According to PBE0-D3(BJ), gaseous Mg(vinyl)2 has a Mg-L bond length (L bound through C) of 2.072 Å, an IAO atomic charge at the Mg centre of 1.41 e and an atoms-in-molecules (AIM) charge of the central Mg atom of 1.59 e. According to PBE0-D3(BJ), gaseous MgMeCl has a Mg-L bond length (L bound through C) of 2.066 Å, a Mg-L bond length (L bound through Cl) of 2.193 Å, an IAO atomic charge at the Mg centre of 1.47 e and an atoms-in-molecules (AIM) charge of the central Mg atom of 1.61 e.